With r2SCAN, we obtain for P on the N site in tetragonal SrTaNO₂ (space group P4mm, #99) (1 of 6 replaced) a substitutional energy of 2.20 eV.

Calculations on Ge on the O site in rhombohedral iron(III) oxide (space group R3̄c, #167) (1 of 24 replaced) with GAM (remark: doubtful: it includes the strain energy of another functional's geometry) yield a substitutional energy of -3.03 eV.

With AM05, we obtain for Pb on the Sn site (5-fold site) in orthorhombic Ba₂Pd₄Sn₃Bi (space group C222, #21) (1 of 9 replaced) (remark: doubtful: it includes the strain energy of another functional's geometry) a substitutional energy of 0.60 eV.

Calculations on Bi on the Sn site (site 1 of 3) in orthorhombic Sr₂Cu₃ZnSn₄ (space group C222, #21) (1 of 12 replaced) with PBEsol yield a substitutional energy of 0.34 eV.